## Na₇EuBe₈SiO₃₂As₇ in C2, #5
DFT (r2SCAN) results
remark: the magnetic order is undecided
net spin moment: 0.1 μB per atom

## Mg₁₅PbTe₁₆ in P-4m2, #115
DFT (r2SCAN) results
net spin moment: 0.0 μB per atom

## LaSnAsO in P-3m1
r2SCAN+rVV10 results
net spin moment: 0.0 μB per atom

## Al₃Ge₂ in P4₁32, #213
DFT (r2SCAN) results
net spin moment: 0.0 μB per atom